First-principles data

| formula | symmetry | system | functional | result |
|---|---|---|---|---|
| Al₂AgBr₈ | C2/m | - | r²SCAN+rVV10 | net magnetic moment μ 0.00 μB per atom |
| BaSrMg2Ta2N6 | P2/c | - | r2SCAN | net magnetic moment μ 0.00 μB per atom |
| Be₆BPO₄N₄ | Pnma | - | r²SCAN+rVV10 | cell volume per atom 7.1 A^3/atom |
| Mo₂Mg₃F₁₂ | P-42₁m | - | r2SCAN | net magnetic moment μ 0.00 μB per atom |
| PdGeO₃ | Pnma | - | r2SCAN | enthalpy of formation -1.14 eV per atom |
| Ti₂YCeLa₂O₁₀ | Pm | - | r2SCAN | bulk modulus B 121 GPa |
| Al₇Pd₁₆Ce₆ | Fm-3m | - | r2SCAN | cell volume per atom 18.0 A^3/atom |
| MoRb₂CsO₅ | I4/mcm | - | r²SCAN+U | cell volume per atom 21.4 A^3/atom |
| Ga₅Ru₂Ge | Pnnm | - | PBEsol | shear modulus G 50 GPa; Young's modulus (Y) 133 GPa |
| HfMgLi₂Cs₄As₄ | I-42m | - | optB86b-vdW | computed band gap 1.04 eV |
| aluminium sulphide | Cc | - | HSE06+D3 | net magnetic moment μ 0.00 μB per atom |
| α-hafnium molybdate | - | - | r²SCAN+rVV10 | enthalpy of formation -2.56 eV per atom |
| SnBeF₄ | R3 | - | HSE06 | computed min. direct gap 5.77 eV |
| CaBr2 | Pa-3 | (201) surface | r²SCAN+rVV10 | γ_surf 0.37 J/m² |
| Bi2SF4 | Cmc21 | - | r²SCAN+rVV10 | density 7.61 g/cc; energy above the lowest-energy combination of other phases 54 meV per atom; atomisation energy per atom 3.76 eV per atom |
| Cd₃K₂Te₄ | P-3m1 | - | r²SCAN+rVV10 | enthalpy of formation -0.79 eV per atom |
| MgGdLiN₂ | P3m1 | - | r2SCAN | bulk modulus B 129 GPa |
| PtPrSi | I4₁md | - | r2SCAN | cell volume per atom 21.7 A^3/atom |
| ThCN | C2/m | - | r2SCAN | enthalpy of formation -1.14 eV per atom |
| Mn₈Sb₁₆O₃₃ | Pm | - | r²SCAN+U | net magnetic moment μ 0.00 μB per atom |
| IrPtNi₂O₈ | Cmm2 | - | HSE06 | cell volume per atom 9.8 A^3/atom |
| SnAlInZnN₄ | Pc | - | HSE06 | computed min. direct gap 2.11 eV |
| Sb5Te | C2/m | - | r²SCAN+D4 | cell volume per atom 32.0 A^3/atom |
| Ti2SiC | P63/mmc | - | r2SCAN | density 4.36 g/cc; energy above the lowest-energy combination of other phases 35 meV per atom; density of states at the Fermi level 0.37 per eV per atom |
| Ti₃O₄ | Pm-3m | - | r²SCAN+rVV10 | cell volume per atom 9.9 A^3/atom |
| AcPS | Pnma | - | r²SCAN+rVV10 | bulk modulus B 71 GPa |
| TaGaAl2 | I-4m2 | (112) surface | r2SCAN | γ_surf 1.64 J/m² |
| Al₃GaO₆ | R3 | - | r²SCAN+rVV10 | bulk modulus B 254 GPa |
| Ra2InPaO6 | Fm-3m | - | r2SCAN | net magnetic moment μ 0.00 μB per atom |
| WAc₆O₁₂ | R-3 | - | r²SCAN+rVV10 | cell volume per atom 17.5 A^3/atom |
| rubidium niobate | P-1 | - | r2SCAN | enthalpy of formation -2.71 eV per atom |
| NiSr₂BON | P4/nmm | - | r²SCAN+rVV10 | shear modulus G 66 GPa; Young's modulus (Y) 166 GPa |